First-principles data

Compound; Symmetry; Theory; Remark; net magnetic moment μ [μ_B/atom]
ZrSnO3; R-3; r²SCAN; -; 0.00
CdGaON; Pca2_1; r²SCAN; -; 0.00
MnGaAl3; Imma; r²SCAN; -; 0.00
CoIr2; Immm; r²SCAN; the magnetic order is undecided; 0.54